Q: What does r2SCAN+U give for F2 O1 V1 [#1]?
A: The VB1–VB2 splitting in the spin channel of the VBM is 0.04 eV.

Task: estimate the DFT (r2SCAN) result for Ba1 Cu1 Na2 O8 V2 [#15].
Answer: VB1–VB2 splitting in the spin channel of the VBM 0.00 eV

Task: estimate the r2SCAN+U result for tetragonal Ca$_3$Mn$_2$O$_7$.
Answer: VB1–VB2 splitting in the spin channel of the VBM 0.05 eV

Q: What does DFT (r2SCAN) give for Rb2NaEuF6 [I4/m]?
A: The VB1–VB2 splitting in the spin channel of the VBM is 0.19 eV and the energy separation between the spin-up and spin-down valence-band maxima is 2.07 eV.

Q: What does DFT (r2SCAN) give for Ba4 Er1 O12 Ru3 [#8]?
A: The VB1–VB2 splitting in the spin channel of the VBM is 0.23 eV.

Task: estimate the r2SCAN+rVV10 result for Rb2KUTe4 [P2/m].
Answer: VB1–VB2 splitting in the spin channel of the VBM 0.21 eV

Task: estimate the r2SCAN+U result for Mn1 Nd1 O4 [#141].
Answer: VB1–VB2 splitting in the spin channel of the VBM 0.05 eV

Task: estimate the DFT (r2SCAN) result for Cu3O2(PO4) [Cmc21].
Answer: VB1–VB2 splitting in the spin channel of the VBM 0.00 eV

Q: What does DFT (r2SCAN) give for Ir1 Nd3 O7 [#6]?
A: The VB1–VB2 splitting in the spin channel of the VBM is 0.05 eV.

Task: estimate the DFT (r2SCAN) result for Sr4GdBiO8 [P2/m].
Answer: VB1–VB2 splitting in the spin channel of the VBM 0.02 eV

Q: What does DFT (r2SCAN) give for Cr1 K1 S4 Zr1 [#6]?
A: The VB1–VB2 splitting in the spin channel of the VBM is 0.12 eV.

Q: What does r2SCAN+rVV10 give for C$_2$H$_7$CuNO$_6$P$_2$ [#14]?
A: The VB1–VB2 splitting in the spin channel of the VBM is 0.00 eV.

Task: estimate the r2SCAN+U result for Co1 Cs2 O4 Si1 [#36].
Answer: VB1–VB2 splitting in the spin channel of the VBM 0.00 eV

Task: estimate the r2SCAN+U result for Co1 F4 Na1 [#14].
Answer: VB1–VB2 splitting in the spin channel of the VBM 0.07 eV

Q: What does DFT (r2SCAN) give for Ba2 O6 Pa1 Pu1 [#14]?
A: The VB1–VB2 splitting in the spin channel of the VBM is 0.00 eV and the energy separation between the spin-up and spin-down valence-band maxima is 2.91 eV.

Q: What does r2SCAN+U+rVV10 give for Fe$_2$(C$_2$O$_4$)(HPO$_4$)$_2$·4H$_2$O [#14]?
A: The VB1–VB2 splitting in the spin channel of the VBM is 0.00 eV.